First-principles data

compound & symmetry & case & theory & result \\
\hline
W3MoSe6Te2 & Pmm2 & - & r2SCAN+D3(BJ) & lattice constant a 3.359 Å; lattice constant b 13.41 Å; lattice constant c 5.811 Å; density 8.734 g/cm³; mean distance to the nearest neighbour 2.561 Å; shortest distance from Se to its first shell of neighbours 2.522 Å \\
KScRu$_{2}$O$_{6}$ & P4/mmm & at 6 gigapascals & DFT (r2SCAN) & lattice constant a 3.885 Å; lattice constant c 7.406 Å; density 5.677 g/cm³; mean distance to the nearest neighbour 2.049 Å \\
Sr$_{2}$SnO$_{4}$ & P4$_{2}$/ncm & uniaxial [001] strain of +0.5% & hybrid DFT (HSE06) & lattice constant a 5.773 Å; lattice constant c 12.53 Å; density 5.693 g/cm³; mean distance to the nearest neighbour 2.159 Å; shortest distance from Sn to its first shell of neighbours 2.041 Å; longest distance from Sn to its first shell of neighbours 2.067 Å \\
NbW5Mo & Fmm2 & -1% biaxial strain in the (010) plane & DFT (r2SCAN) & lattice constant a 3.146 Å; lattice constant b 4.535 Å; lattice constant c 31.25 Å; density 16.51 g/cm³; mean distance to the nearest neighbour 2.713 Å; shortest distance from W to its first shell of neighbours 2.703 Å \\
Bi$_{2}$OTe$_{2}$ & P4/nmm & at 2 gigapascals & rev-vdW-DF2 & lattice constant a 4.180 Å; lattice constant c 15.69 Å; density 8.349 g/cm³; mean distance to the nearest neighbour 2.719 Å; mean distance from the Te site to its first shell of neighbours 3.028 Å \\
PtNb$_{2}$Se$_{6}$ & C2/m & biaxial ε$_{∥}$ = -1.6%, (010) plane & r2SCAN+D3(BJ) & lattice constant a 12.34 Å; lattice constant b 3.399 Å; lattice constant c 10.26 Å; density 7.374 g/cm³; mean distance to the nearest neighbour 2.518 Å; shortest distance from Se to its first shell of neighbours 2.439 Å \\
Cd$_{6}$ZrO$_{8}$ & Fm$\bar{3}$m & at 2 gigapascals & hybrid DFT (HSE06) & lattice constant a 9.378 Å; density 7.198 g/cm³; mean distance to the nearest neighbour 2.232 Å; mean distance from the Zr site to its 6 nearest neighbours 2.104 Å \\
Sn2Ge3Se5 & R-3m & - & DFT (r2SCAN) & lattice constant a 4.081 Å; lattice constant c 50.23 Å; density 5.845 g/cm³; mean distance to the nearest neighbour 2.864 Å \\
FeMg$_{6}$Ge$_{2}$ & P$\bar{6}$2m & biaxial ε$_{∥}$ = -4.5%, (11$\bar{2}$0) plane & DFT (r2SCAN) & lattice constant a 7.648 Å; lattice constant c 3.010 Å; density 3.647 g/cm³; mean distance to the nearest neighbour 2.728 Å; shortest distance from Mg to its first shell of neighbours 2.654 Å; longest distance from Mg to its first shell of neighbours 3.161 Å \\
PdTaF$_{6}$ & Fm$\bar{3}$m & at 2 gigapascals & DFT (r2SCAN) & lattice constant a 8.450 Å; density 4.419 g/cm³; mean distance to the nearest neighbour 1.955 Å; shortest distance from F to its first shell of neighbours 1.902 Å; longest distance from F to its first shell of neighbours 1.902 Å; change in volume -4.534 % \\
ScPt$_{5}$Sb & P4/mmm & at 4.5 gigapascals & DFT (r2SCAN) & lattice constant a 3.991 Å; lattice constant c 7.433 Å; density 16.02 g/cm³; mean distance to the nearest neighbour 2.701 Å; shortest distance from Sc to its first shell of neighbours 2.791 Å; longest distance from Sc to its first shell of neighbours 2.822 Å \\
Zn3Al2Se6 & R3 & - & hybrid DFT (HSE06) & lattice constant a 6.905 Å; lattice constant c 19.35 Å; density 4.513 g/cm³; mean distance to the nearest neighbour 2.398 Å \\
Ba$_{4}$PbSeI$_{2}$ & P2/m & - & DFT (r2SCAN) & lattice constant a 8.523 Å; lattice constant b 5.005 Å; lattice constant c 8.839 Å; density 5.084 g/cm³; mean distance to the nearest neighbour 3.449 Å; β of the conventional cell 109.3 ° \\
HfSnO$_{4}$ & P$\bar{4}$m2 & at 12 gigapascals & DFT (r2SCAN) & lattice constant a 3.511 Å; lattice constant c 5.169 Å; density 9.412 g/cm³; mean distance to the nearest neighbour 2.019 Å; shortest distance from Sn to its first shell of neighbours 2.023 Å; longest distance from Sn to its first shell of neighbours 2.023 Å \\
ZnIn$_{2}$SnAs$_{4}$ & I$\bar{4}$2m & - & DFT-PBEsol & lattice constant a 5.964 Å; lattice constant c 11.99 Å; density 5.557 g/cm³; mean distance to the nearest neighbour 2.527 Å \\
Ba2IrAu & R3m & - & DFT (r2SCAN) & lattice constant a 4.597 Å; lattice constant c 25.45 Å; density 7.101 g/cm³; mean distance to the nearest neighbour 2.999 Å; shortest distance from Au to its first shell of neighbours 2.654 Å; longest distance from Au to its first shell of neighbours 2.654 Å \\